crystal & symmetry & system & theory & remark & magnetic moment [μB per atom] \\
\hline
cubic HfNbMn2(110) slab & Fm-3m & slab thickness = 4.3 Å & r2SCAN meta-GGA & - & 0.9 \\
orthorhombic FeIr2Co4 & Amm2 & - & DFT (PBEsol) & - & 1.2 \\
rhombohedral Co3Cu(11-20) slab & R-3m & slab thickness = 3.7 Å & HSE06 hybrid DFT & doubtful: the cells may be in different spin or electronic states, so their differences needn't come from the stated change & 1.5 \\
monoclinic CsVS2(100) slab & C2/c & slab thickness = 10.2 Å & MS1 & - & 0.2 \\
tetragonal Hf8FeCoZn2 & I4/mmm & - & HSE06 hybrid DFT & - & 0.1 \\
MoSn2O6 & P42/mnm & - & HISS & - & 0.2 \\
rhombohedral samarium oxyfluoride(0001) slab & - & slab thickness = 12.8 Å & r2SCAN+SOC & - & 1.7 \\
tetragonal MnRuSe2 & P-4m2 & freestanding sheet, layer number N = 1 & r2SCAN+D3(BJ) & doubtful & 0.5 \\
monoclinic Co2PtNi2(001) slab & C2/m & slab thickness = 8.1 Å & HSEsol & doubtful: the run may have ended in a false, metastable or unconverged electronic or spin state & 1.4 \\
tetragonal VMo2Mn3 & P4/mmm & - & DFT (PBEsol) & - & 0.1 \\
BaRhTeO6 & - & thin film exposing the (11-20) face, about 8 Å thick, orientation given in the ordered crystal's axes, with selenium in place of the outermost oxygen & DFT (PBEsol) & - & 0.0 \\
CuZn2P2O8 & P-1 & - & r2SCAN meta-GGA & - & 0.1 \\
tetragonal Hf2CrRh(110) slab & P4/mmm & slab thickness = 4.5 Å & HSE06 hybrid DFT & - & 0.9 \\
Ni2AuZn & - & thin film exposing the (100) face, about 8 Å thick, orientation given in the ordered crystal's axes, with silver in place of the outermost gold & HSE06 hybrid DFT & doubtful: the run may have ended in a false, metastable or unconverged electronic or spin state & 0.2 \\
monoclinic Ir2Co(100) slab & C2/m & slab thickness = 9.3 Å & optPBE-vdW & - & 0.7 \\
zircon-type holmium orthovanadate(100) slab & - & slab thickness = 3.6 Å & rev-vdW-DF2+U & - & 0.7 \\
NiCo2Pd & P3m1 & - & TM & - & 1.1 \\
tetragonal K2MnCl4Br2 & I4/mmm & - & WC & - & 0.3 \\
orthorhombic Mn2Pt5Zn(100) slab & Pbam & slab thickness = 5.4 Å & DFT (PBEsol) & - & 1.1 \\
triclinic NiCO5 & P1 & - & HSE06 hybrid DFT & doubtful: the run may have ended in a false, metastable or unconverged electronic or spin state & 0.3 \\
hexagonal RuCoNi2(11-20) slab & P-6m2 & slab thickness = 3.8 Å & DFT (PBEsol) & - & 0.8 \\
orthorhombic MoZr3O8 & C222 & - & DFT (PBEsol) & - & 0.2 \\
trigonal CoAg3Cu2(11-20) slab & P3m1 & slab thickness = 5.4 Å & DFT (PBEsol) & - & 0.3 \\
hexagonal IrCo2Ni(11-20) slab & P-6m2 & slab thickness = 3.9 Å & r2SCAN meta-GGA & - & 1.5 \\
orthorhombic barium manganese fluoride(010) slab & Cmc21 & slab thickness = 7.5 Å & HSEsol & not the ground state & 0.8 \\
tetragonal MnFe2Pt2Ni & P4/mmm & - & DFT (PBEsol) & not the ground state & 1.8 \\
monoclinic NiBi2F8 & C2/m & freestanding sheet, layer number N = 1 & HISS & not the ground state & 0.2 \\
cubic TiMnFeAl(110) slab & F-43m & slab thickness = 6.2 Å & DFT (PBEsol) & doubtful & 0.8 \\
tetragonal RhNiCu2(100) slab & I-4m2 & slab thickness = 5.5 Å & r2SCAN meta-GGA & - & 0.4 \\
MnAu2Zn & - & thin film exposing the (110) face, thickness ≈ 9 Å & AM05 & - & 1.0 \\
Ti2InN & - & thin film exposing the (11-20) face, about 9 Å thick, orientation given in the ordered crystal's axes, with scandium in place of the outermost indium & DFT (PBEsol) & - & 0.2 \\
ScCoCuIn & F-43m & (110) surface, 8.8 Å film & DFT (PBEsol) & - & 0.0 \\